DFT results

Compound & Symmetry & System & Theory & Remark & Result \\
\hline
IrZr$_{2}$ & I4/mcm & +1% biaxial strain in the (001) plane & TPSS & - & near-Fermi-level density of states (DOS, window half-width ≈ 0.2 eV) 1.111 states/eV per atom \\
Co$_{2}$RuSi$_{4}$Ti & R$\bar{3}$m & - & DFT-PBE & - & near-Fermi-level density of states (DOS, window half-width ≈ 0.2 eV) 0.471 states/eV per atom \\
ordered Sn$_{0.5}$Ge$_{2.5}$Pb$_{2}$ & I$\bar{4}$ & - & DFT (LDA) & - & near-Fermi-level density of states (DOS, window half-width ≈ 0.2 eV) 0.145 states/eV per atom \\
AgInSe$_{2}$ & I4$_{1}$/amd & - & DFT (LDA) & - & near-Fermi-level density of states (DOS, window half-width ≈ 0.2 eV) 0.263 states/eV per atom \\
Ge$_{2}$HfV & R$\bar{3}$m & - & DFT-PBEsol & - & near-Fermi-level density of states (DOS, window half-width ≈ 0.2 eV) 0.733 states/eV per atom; average Fermi velocity 2.701 10⁵ m/s; spin polarisation in the vicinity of the Fermi level 18.04 %; largest atomic spin magnetic moment 0.480 μ_B \\
AuSi$_{3}$Sr & I4mm & +0.75% biaxial strain in the (001) plane & revPBE+D3(BJ) & - & near-Fermi-level density of states (DOS, window half-width ≈ 0.2 eV) 0.257 states/eV per atom; strain energy E$_{s}$ 1.197 meV per atom; mean in-plane normal stress in the tension-positive convention 1.020 GPa \\
BaClGe$_{2}$Hf & Cc & -1.2% uniaxial strain along [100] & DFT-PBEsol & - & near-Fermi-level density of states (DOS, window half-width ≈ 0.2 eV) 0.433 states/eV per atom; strain energy E$_{s}$ 0.834 meV per atom; tension-positive uniaxial stress -0.636 GPa \\
Co$_{3}$Ni$_{3}$Pt$_{2}$ & P4mm & on the lattice of Fe2Co3Ni3 & LAK & - & near-Fermi-level density of states (DOS, window half-width ≈ 0.2 eV) 0.745 states/eV per atom; spin polarisation in the vicinity of the Fermi level -66.95 %; largest atomic spin magnetic moment 2.010 μ_B \\
Hf$_{3}$MoN$_{4}$ & Cmmm & - & DFT-PBEsol & - & near-Fermi-level density of states (DOS, window half-width ≈ 0.2 eV) 0.267 states/eV per atom \\
Ti3WIrCu5 & Amm2 & at 6 GPa & WC & - & near-Fermi-level density of states (DOS, window half-width ≈ 0.2 eV) 0.682 states/eV per atom \\
GeNi & P6$_{3}$/mmc & - & DFT-PBE & - & near-Fermi-level density of states (DOS, window half-width ≈ 0.2 eV) 0.473 states/eV per atom; average Fermi velocity 7.102 10⁵ m/s \\
B33 CuZr & - & +3% uniaxial strain along [001] & DFT-PBE & - & near-Fermi-level density of states (DOS, window half-width ≈ 0.2 eV) 1.002 states/eV per atom; average Fermi velocity 2.273 10⁵ m/s \\
BiCuIn & I4mm & on the lattice of CuInSn & r2SCAN+rVV10 & doubtful & near-Fermi-level density of states (DOS, window half-width ≈ 0.2 eV) 0.387 states/eV per atom; average Fermi velocity 9.779 10⁵ m/s \\
MoTi2Cr2N5 & R3m & - & DFT-PBEsol & - & near-Fermi-level density of states (DOS, window half-width ≈ 0.2 eV) 0.354 states/eV per atom; spin polarisation in the vicinity of the Fermi level -22.27 %; largest atomic spin magnetic moment 2.314 μ_B \\
NbSe2 & - & sheet & GFN1-xTB (tight binding) & - & near-Fermi-level density of states (DOS, window half-width ≈ 0.2 eV) 1.600 states/eV per atom \\
ordered Hf$_{0.5}$Zr$_{0.5}$Se$_{1.5}$Te$_{0.5}$ & P3m1 & - & rev-vdW-DF2 & - & near-Fermi-level density of states (DOS, window half-width ≈ 0.2 eV) 0.204 states/eV per atom \\
Li$_{2}$NPbSb & P4/mmm & - & WC & - & near-Fermi-level density of states (DOS, window half-width ≈ 0.2 eV) 0.654 states/eV per atom \\
Cu & - & - & DFT-r2SCAN & - & near-Fermi-level density of states (DOS, window half-width ≈ 0.2 eV) 0.283 states/eV per atom; average Fermi velocity 11.54 10⁵ m/s \\
FeSe & P4/nmm & on the lattice of FeTe & DFT (LDA) & - & near-Fermi-level density of states (DOS, window half-width ≈ 0.2 eV) 0.683 states/eV per atom; average Fermi velocity 2.672 10⁵ m/s \\
CGeSi$_{6}$ & R3 & - & LAK & - & near-Fermi-level density of states (DOS, window half-width ≈ 0.2 eV) 0.078 states/eV per atom \\
rock-salt CZr & Fm$\bar{3}$m & - & DFT-PBEsol & - & near-Fermi-level density of states (DOS, window half-width ≈ 0.2 eV) 0.153 states/eV per atom; average Fermi velocity 5.618 10⁵ m/s \\
Al$_{2}$CoRh & P4/mmm & +1.5% uniaxial strain along [100], other dimensions held & DFT-PBEsol & - & near-Fermi-level density of states (DOS, window half-width ≈ 0.2 eV) 0.398 states/eV per atom; average Fermi velocity 3.645 10⁵ m/s \\
Ba2PbSnO6 & P4/mmm & -0.5% uniaxial strain along [110] & DFT-PBEsol & doubtful: the average over energy may be far from the value at the Fermi level itself, and can even change the other way & near-Fermi-level density of states (DOS, window half-width ≈ 0.2 eV) 0.210 states/eV per atom \\
Co$_{2}$PdSi$_{6}$ & P$\bar{3}$m1 & - & DFT-r2SCAN & - & near-Fermi-level density of states (DOS, window half-width ≈ 0.2 eV) 0.236 states/eV per atom \\